clean TiN(100), pivalic acid adsorbed, in-plane cell area 1.16 nm² by r2SCAN+rVV10 => closest approach of the molecule's O to any surface Ti atom 2.18 Å, closest approach of the molecule's H to any surface N atom 1.53 Å, largest O-H bond stretch on adsorption 11 %, net Bader charge on the adsorbed molecule -0.13 e
amorphous TiO<sub>2</sub> with 4.1×10¹⁴ OH/cm², MoO2Cl2 adsorbed on a full inhibitor layer of ethanol (bound by EtOH + OH* → C2H5O* + H2O; 4.1 per nm²), in-plane cell area 1.46 nm² by r2SCAN+rVV10 (remark: one patch of a glass that a learned potential made) => closest approach of the molecule's O to any surface Ti atom 2.08 Å, d<sub>min</sub>(Mo_molecule–O_inhibitor) 2.06 Å, h(Mo) of the precursor above the uppermost heavy atom of the unperturbed layer -0.5 Å, net Bader charge on the adsorbed molecule -0.16 e